Compound & Space group & System & Functional & Remark & Result \\
\hline
aqueous conversion of [Pb(NH3)4(H2O)]²⁺ (roughly square pyramidal, singlet) to [Pb(NH3)4]²⁺ (seesaw, singlet) & - & balanced by liquid water & r2SCAN-D4/SMD//B3LYP-D4 with no outer waters & not checked against measurements & ΔG⦵ at 25 °C -5.8 kJ mol⁻¹ \\
the product complex of the gas-phase ligand exchange TiI4 + Al(CH3)3 → Ti(CH3)I3 + Al(CH3)2I & - & singlet & ωB97M-V//ωB97X-D3(BJ) & not checked against measurements & ΔH(298 K) relative to separated reactants -63.2 kJ mol⁻¹ \\
amorphous InGaZnO$_4$ (a-InGaZnO$_4$) & - & Zn atom (neighbours O at 2.00, 2.09, 2.09 and 2.17 Å; H at 1.71 Å; nearest metal In at 3.01 Å; 1.71 Å from the defect) at an O vacancy holding two H (charge 0; as two H on metals; the missing O was bonded to 2 Ga and 1 Zn; nearest metals Ga at 1.9 Å, Zn at 2.1 Å, Ga at 2.5 Å, Ga at 3.1 Å and Zn at 3.4 Å) & HSE06 on r2SCAN geometries & such values missed their lab check; a learned potential made the glass & C_Q (e²qQ/h) of ⁶⁷Zn 14.9 MHz; asymmetry η$_Q$ of the quadrupole coupling tensor 0.80 \\
SiHI$_3$* → SiHI$_2$* + I* on Cu(111) & - & - & harmonic transition-state theory on r2SCAN+rVV10//rev-vdW-DF2 & the same calculation in rev-vdW-DF2 missed its lab check on barriers; it probably has a faster way to split; a reactant or product has no intact minimum & log10 of the forward rate constant in s⁻¹ at 200 °C 12.8; log10 of the forward rate constant in s⁻¹ at 300 °C 12.8; log10 of the forward rate constant in s⁻¹ at 400 °C 12.8; log10 of the probability of reaction per surface impingement from the gas at 300 °C 0.0 \\
reaction Ni(iPr-dad)2* → Ni(iPr-dad)* + iPr-dad* on Si-terminated NiSi2(111) & - & iPr-dad: 1,4-diisopropyl-1,4-diazabutadiene & harmonic transition-state theory on RPBE//rev-vdW-DF2 & the path may rise further; only an estimate, as no saddle converged & 300 °C reverse rate constant per site at unit coverages, log10(k/s⁻¹) -15.6; log10 of the probability of reaction per surface impingement from the gas at 300 °C -19.1 \\
a-Al$_2$O$_3$ (7.2 OH/nm²) & - & reaction O-H* + Ru(EtCp)2 → O-Ru(EtCp)* + EtCpH (Ru(EtCp)2 = bis(ethylcyclopentadienyl)ruthenium) at a full inhibitor layer of acetylacetone (enol) (bound by Hacac + OH* → C5H7O2* + H2O; 3.6 per nm²), less one molecule per cell,, 1.11 nm² cell & HSE06-D3(BJ)//r2SCAN+rVV10 & not checked against measurements; one patch of a glass that a learned potential made; the separated products may be too high; the slab has a lower form & reaction energy from the separated reactants to the separated products 2.79 eV \\
amorphous indium gallium zinc oxide with an atomic ratio of In:Ga:Zn = 1:1:4 & - & H atom (neighbours Zn at 1.75 Å (which has 3 O), In at 1.93 Å (5 O); nearest O at 2.81 and 2.90 Å) at an O vacancy holding one H (charge +1; as H on metal; the missing O was bonded to 1 In and 2 Zn; nearest metals Zn at 1.8 Å, In at 2.0 Å, Zn at 3.0 Å, Zn at 3.1 Å and Ga at 3.1 Å) & r2SCAN & such values missed their lab check, which had only other elements; a learned potential made the glass & C_Q (e²qQ/h) of ²H 0.061 MHz; asymmetry η$_Q$ of the quadrupole coupling tensor 0.11 \\
reaction Ru(dmbd)(CO)3* + O* → Ru(dmbd)(CO)2* + CO2* on Ru(0001) & - & dmbd: 2,3-dimethylbutadiene & harmonic transition-state theory on r2SCAN+rVV10//rev-vdW-DF2 & the same calculation in rev-vdW-DF2 missed its lab check on barriers; a ligand is bound by another atom than usual; only an estimate, as no saddle converged & log10 of the forward reaction rate per site in s⁻¹ at unit coverages and 200 °C -7.9; log10 of the forward reaction rate per site in s⁻¹ at unit coverages and 300 °C -4.1; log10 of the forward reaction rate per site in s⁻¹ at unit coverages and 400 °C -1.4 \\
fluorinated bixbyite In$_2$O$_3$(111), F areal density 3.4 × 10¹⁴ cm⁻² & - & reaction In* + F* + HBr(g) → InBr* + HF(g) at a top In atom (originally bonded to 3 O and 3 F), 1.78 nm² cell & HSE06-D3(BJ)//r2SCAN+rVV10 & not checked against measurements & ΔE$_{uptake}$ of the ligand -0.82 eV \\
amorphous Si$_2$N$_2$O surface terminated with 1.7 NH$_2$, 3.4 OH and 3.4 NH groups per nm² & - & full inhibitor layer of (dimethylamino)trimethylsilane (bound by SiMe3(NMe2) + H* → SiC3H9* + C2H7N), 1.18 nm² cell, 2.5 molecules per nm² & r2SCAN+rVV10 & this method missed its lab check on layers' densities and losses; one patch of a glass that a learned potential made; the slab has a lower form & mean ΔE$_{rxn}$ per molecule -0.77 eV; re-adsorption reaction energy of the least strongly bound molecule -0.56 eV \\
molybdenite (MoS$_2$) & #194 & H$_\text{i}$, 2H polytype, at the measured lattice, charge -1 & r2SCAN & - & average net Bader charge of 2 sulfur atoms at a distance of 4.5 Å from the defect centre -0.65 e; average net Bader charge of 2 sulfur atoms at a distance of 5.4 Å from the defect centre -0.64 e \\
4H-SiC & - & B$_\text{Si}$-Vac$_\text{C}$ pair, 4H polytype, charge 0, spin 1/2, on the hexagonal site of C and the quasi-cubic site of Si, about Cs symmetry, nucleus: Si with 3 C at 1.88 Å, with the most spin & HSE06 & the isotropic part lacks core polarization & isotropic ²⁹Si hyperfine parameter A$_{iso}$ -398 MHz; anisotropic ²⁹Si hyperfine constant b (A∥ = a + 2b) -51.3 MHz \\
a-SiO$_2$ (4.1 OH/nm²) & - & reaction O-H* + Ta(NMe2)5 → O-Ta(NMe2)4* + HNMe2 (Ta(NMe2)5 = pentakis(dimethylamido)tantalum) at a full inhibitor layer of bis(dimethylamino)dimethylsilane (bound by SiMe2(NMe2)2 + H* → SiC4H12N* + C2H7N; 2.1 per nm²), less one molecule per cell,, 1.45 nm² cell & rev-vdW-DF2//r2SCAN+rVV10 & not checked against measurements; one patch of a glass that a learned potential made; the reference layer relaxed to a lower form; the slab has a lower form & ΔE$_{TS}$ (vs. separated reactants) -0.27 eV; transition-state energy relative to the adsorbed state 0.52 eV; ΔE$_{TS}$, inhibited minus uninhibited surface, each at its best site 0.83 eV; ΔE, separated reactants → adsorbed products -0.74 eV; reaction energy from the separated reactants to the separated products -0.32 eV \\
a free-standing (001) film of 6 cation layers cut from monoclinic (P21/c) ZrO2 & - & with 2 × (O replaced by NH) on each face per 27 Å² cell & r2SCAN+rVV10 & not checked against measurements & average surface M–O_3c bond length 2.09 Å; average Bader charge of 3-fold coordinated surface O -1.31 e \\
adsorbate-free (111) surface of CoSi$_2$ with Si/Co/Si as its top three atomic layers & - & N atom (bonded to 2 C and Sn, and to Si of the surface; N-C 1.46 to 1.47 Å, N-Sn 2.46 Å, N-surface Si 1.86 Å; one of 2 alike) of intact adsorbed Sn(NMe2)4, coverage 0.91 per nm² & r2SCAN on r2SCAN+rVV10 geometries & partly dissociated, with a bond stretched by over 18%; at best metastable, as a reacted form is lower & Bader effective charge of nitrogen in the ground state -1.48 e; Bader charge on core-ionised N, counting the hole's positive charge -1.32 e; change in adsorbate Bader electron population from the ground state to the core-hole state (overestimates electron transfer) 0.54 \\
a-Ga-Zn-O (cation ratio Ga:Zn = 5:1) & - & Zn atom (neighbours O at 1.96, 1.96, 2.02 and 2.11 Å; nearest metal Ga at 2.88 Å; 4.61 Å from the defect) at an O vacancy (charge +1; the missing O was bonded to 2 Ga and 1 Zn; nearest metals Ga at 1.5 Å, Zn at 2.3 Å, Ga at 2.4 Å, Ga at 3.0 Å and Zn at 3.5 Å) & LAK on r2SCAN geometries & a learned potential made the glass; this form is never the stable one in HSE06 & integrated s spin density within the atom's PAW sphere 0.002 electrons; p-electron spin moment of the atom within its PAW sphere 0.001 electrons; local d spin magnetization in the PAW sphere 0.003 electrons \\